TiTaN2 (space group I4_1/amd, #141), vacancy-mediated Sb diffusion, ordered alloy, substitutional on the N site, paired with a N vacancy | optB86b-vdW on r2SCAN geometries (remark: not checked against measurements; activation energies built on it missed their lab check) | activation energy for migration in three dimensions: 2.80 eV | highest saddle-point energy for solute jumps, relative to the most stable solute–vacancy pair: 1.66 eV
bare α-quartz SiO2(0001), closed by siloxane bridges, etch step (*O)2SiF2 + HF(g) + H2O(g) → (*O)SiF3 + *OH + H2O(g) (HF breaking the Si-O back bond, with H2O as the proton's relay; once the site has reacted with 2 HF), 1.44 nm² cell | r2SCAN+rVV10 (remark: not checked against measurements) | total binding energy of the two coadsorbed reactants relative to the free molecules and surface (negative if bound): -0.94 eV | relative energy of the separated products (separated reactants = 0): -0.41 eV | overall reaction energy at the best site identified (reactants and products both separated): -0.61 eV | final-state energy relative to the separated reactants (products still adsorbed): -1.05 eV
INT2 for cleavage of the Si-Si bond of the silicon model cluster Si(SiH3)(OH)2-SiH3 by OH⁻ in aqueous solution, 1 further explicit water, etchant at 1 mol/L, associative path; at this point: with the bond broken and a new group on the center | B3LYP-D4/C-PCM | d(Si–Si) for the bond to the leaving group: 4.081 angstrom
P-for-Si substitution at the (111) twin interface in MnP-type NiSi, replacing the most tightly squeezed silicon atom, one solute atom for every 1.14 nm² | r²SCAN (remark: not checked against measurements) | solute segregation energy, referenced to a substitutional site in bulk NiSi (negative values favour segregation): -0.09 eV